Simulation summary

| compound | case | method | remark | result |
|---|---|---|---|---|
| hydroxylated (101) face of α-cristobalite (SiO2) bearing 4.9 Q³ silanols per nm² | etch step (*O)3GeF + HF(g) + H2O(g) → (*O)2GeF2 + *OH + H2O(g) (HF breaking the Ge-O back bond, with H2O as the proton's relay; Ge in place of the reacting Si atom), 1.63 nm² cell | HSE06-D3(BJ)//r2SCAN+rVV10 | not checked against measurements | ΔE_ads of the co-adsorbed reactant pair (negative if favorable) -1.32 eV; ΔEr for the most favorable site identified (isolated reactants → isolated products) -0.19 eV; ΔE (separated reactants → adsorbed products) -0.40 eV |
| H-covered Si(110) with one adatom bound to each topmost Si | etch step (*Si)(*SiH)SiF2 + HF(g) + H2O(g) → (*SiH)SiF3 + *SiH + H2O(g) (HF breaking the Si-Si back bond, with H2O as the proton's relay; once the site has reacted with 1 HF), 1.25 nm² cell | HSE06-D3(BJ)//r2SCAN+rVV10 | not checked against measurements | ΔE_ads of the co-adsorbed reactant pair (negative if favorable) -0.81 eV; E_rxn (non-interacting products minus non-interacting reactants) -1.75 eV; ΔE (separated reactants → adsorbed products) -1.74 eV; desorption energy of the gas-phase product -0.01 eV |
| β-Si3N4(0001) slab capped with 6.0 NH2/nm² and 6.0 NH/nm² | etch step (*N)2(*NH)SiCl + HF(g) + H2O(g) → (*N)2(*NH)SiF + HCl(g) + H2O(g) (HF replacing Cl, with H2O as the proton's relay), 1.50 nm² cell | r2SCAN+rVV10 | not checked against measurements | ΔE_ads of the co-adsorbed reactant pair (negative if favorable) -1.18 eV; E_rxn (non-interacting products minus non-interacting reactants) -0.56 eV; ΔE (separated reactants → adsorbed products) -1.39 eV; total desorption energy of the two gaseous products 0.83 eV |
| H-covered Ge(110) with one adatom bound to each topmost Ge | etch step (*Ge)(*GeH)2GeH + H2O(g) + H2O(g) → (*Ge)(*GeH)GeH(OH) + *GeH2 + H2O(g) (H2O breaking the Ge-Ge chain bond, with a second H2O as the proton's relay), 1.36 nm² cell | HSE06-D3(BJ)//r2SCAN+rVV10 with a ωB97M-V cluster correction | not checked against measurements | ΔE_ads of the co-adsorbed reactant pair (negative if favorable) -0.49 eV; E_rxn (non-interacting products minus non-interacting reactants) 0.97 eV; ΔE (separated reactants → adsorbed products) 0.64 eV; desorption energy of the gas-phase product 0.33 eV |
| dimer-reconstructed (100) face of Si0.5Ge0.5 with OH bound to each dimer's silicon atom and H to its germanium partner, alternating sides along the row | etch step (*Ge)(*GeH)(*Si)Si(OH) + HF(g) + HF(g) → (*Ge)(*Si)SiF(OH) + *GeH2 + HF(g) (HF breaking the Si-Ge dimer bond, with a second HF as the proton's relay), at the Si that starts bonded to O at 1.66, Si at 2.36, Ge at 2.40 and Ge at 2.46 Å, whose 2.46 Å bond breaks, 1.22 nm² cell | HSE06-D3(BJ)//r2SCAN+rVV10 | not checked against measurements; one random arrangement of the alloy | ΔE_ads of the co-adsorbed reactant pair (negative if favorable) -1.14 eV; E_rxn (non-interacting products minus non-interacting reactants) -1.28 eV; ΔEr for the most favorable site identified (isolated reactants → isolated products) -1.37 eV; ΔE (separated reactants → adsorbed products) -1.73 eV; desorption energy of the gas-phase product 0.45 eV |